DFT results

- lanthanum iron borate (R32, #155): r2SCAN+U mass density 4.36 g/cm³, E_compound − E_competing phases 15 meV/atom
- C49 hafnium disilicide (Cmcm, #63): r²SCAN specific surface energy of the easiest face in its most favourable termination 1.42 J m-2, work function Φ for the most stable facet and termination 4.83 eV
- euclase (BeAlSiO5H): r²SCAN magnetic moment 0.00 μB per atom
- lanthanum niobium oxide LaNb7O12 (P21/c, #14): DD-r2SCANH with spin-orbit coupling computed energy band gap 1.18 eV
- lithium copper arsenide Li2CuAs (P63/mmc, #194): optB86b-vdW E_f -0.53 eV/atom
- platinum tin phosphide Pt5SnP (P4/mmm, #123): r²SCAN atomic volume 15.9 A^3/atom
- Bi2AlS4Cl (C2/m): HSE06+D3 magnetic moment 0.00 μB per atom
- Al2SiTe (I-42d, #122): HSE06+D3 computed energy band gap 1.51 eV
- Sc12ZrAl3 intermetallic (P-6m2, #187): r²SCAN atomic volume 22.6 A^3/atom
- HfNF (R-3m, #166): HSE E_f -2.64 eV/atom
- scandium iridium rhenium oxide Sc17Ir6ReO36 (P1, #1): r²SCAN mass density 6.34 g/cm³, E_compound − E_competing phases 140 meV/atom, cohesive energy Ec 6.57 eV/atom
- scandium indium telluride Sc2InTe (P63/mmc, #194), (10-10) surface: r²SCAN (remark: on (10−10), N next to Sc, H to In and Sc) DFT-r2SCAN energy of side-by-side NH3 dissociation products -1.05 eV
- cubic spinel zinc gallate, (100) surface: G0W0@r2SCAN, with the vacuum from r2SCAN G0W0 ionization potential of the most stable surface 8.26 eV, one-shot GW electron affinity at the most stable facet 3.28 eV
- GaCdSbS (R3m, #160), (11-20) surface: band alignment in G0W0 (on r2SCAN's bands) G₀W₀ ionisation potential (IP) 5.48 eV, one-shot GW electron affinity at the most stable facet 4.46 eV
- SrZn(SeO3)2 (P21/c): r²SCAN E_f -1.63 eV/atom
- ReTeSe (F-43m, #216): r²SCAN mass density 9.58 g/cm³, cohesive energy Ec 4.42 eV/atom